DFT results

| Compound | Case | Theory | Intrinsic atomic orbital charge on Co [e] | Mean intrinsic atomic orbital charge per I ligand [e] | Mean intrinsic atomic orbital charge per water ligand [e] | Intrinsic atomic orbital charge on the most positive H [e] | Spin population on Co |
|---|---|---|---|---|---|---|---|
| uncharged aqueous species [CoI2(H2O)4] | octahedral quartet, three unpaired electrons | ωB97M-V/SMD//B3LYP-D4 with no outer waters | 1.31 | -0.81 | 0.07 | 0.432 | 2.77 |